The complex formed by F on the O site and F on the O site in sinoite (Si₂N₂O) (charge -1, spin 1/2, about Cs symmetry, nucleus: N with 3 Si at 1.71 to 1.80 Å, 1.8 Å from the atom with the most spin, mean of 2 alike) was studied in HSE06 (remark: this charge is never the stable one), where its PAW-sphere p spin population of the atom equals 0.025 electrons.
Pt on Zr's site in monoclinic ZrO2 (P21/c) (charge +1, spin 1/2, about C1 symmetry, nucleus: O with 1 Pt at 1.93 Å and 2 Zr at 2.34 to 2.38 Å, with the most spin) was studied in HSE06, where its PAW-sphere p spin population of the atom equals 0.520 electrons.
Within HSE06, the complex formed by an O monovacancy and Sc on the Hf site in orthorhombic HfO₂ (Pca2₁) (charge +2, spin 1/2, on the O site with 3 Hf at a mean 2.10 Å, about C1 symmetry, nucleus: O with 3 Hf at 2.10 to 2.14 Å, 2.59 Å from the atom with the most spin) (remark: the electron may be partly the host's own) is found to have a PAW-sphere p spin population of the atom of 0.031 electrons.
Within HSE06, the complex formed by Mg on the Al site and F on the O site in θ-Al₂O₃ (charge -1, spin 1/2, on the O site with 3 Al at a mean 1.83 Å and the Al site with 6 O at a mean 1.93 Å, about C1 symmetry, nucleus: O with 4 Al at 1.80 to 1.98 Å, 1.8 Å from the atom with the most spin) (remark: this charge is never the stable one) is found to have a PAW-sphere p spin population of the atom of 0.022 electrons.
S on O's site in HfZrO4 (Pc) (polar orthorhombic phase, Hf and Zr in alternate (001) planes, charge +1, spin 1/2, on the O site with 2 Hf and 1 Zr at a mean 2.11 Å, about C1 symmetry, nucleus: O with 2 Zr at 2.14 to 2.28 Å and 2 Hf at 2.15 to 2.30 Å, 2.75 Å from the atom with the most spin) was studied in HSE06 (remark: this charge is never the stable one), where its PAW-sphere p spin population of the atom equals 0.046 electrons.
Within HSE06, Rh on Ga's site in beta-Ga2O3 (C2/m) (charge +2, spin 1, on the Ga site with 6 O at a mean 2.00 Å, about Cs symmetry, nucleus: O with 3 Ga at 1.93 to 2.18 Å and 1 Rh at 1.94 Å, 1.94 Å from the atom with the most spin) is found to have a PAW-sphere p spin population of the atom of 0.045 electrons.
Cr on Al's site in wurtzite AlN (P63mc) (charge +1, spin 1, about C3v symmetry, nucleus: N with 1 Cr at 1.86 Å and 3 Al at 1.93 to 1.94 Å, 1.86 Å from the atom with the most spin, mean of 3 alike) was studied in HSE06, where its PAW-sphere p spin population of the atom equals -0.024 electrons.
Within HSE06, the complex formed by Mg on the Zn site and Li on the Zn site in monoclinic InGaZnO₄ (P2/m) (Ga and Zn ordered in rows, charge +1, spin 1, about Cs symmetry, nucleus: O with 1 Ga at 1.92 Å, 1 Li at 1.99 Å and 1 Zn at 2.04 Å, with the most spin, mean of 2 alike) is found to have a PAW-sphere p spin population of the atom of 0.680 electrons.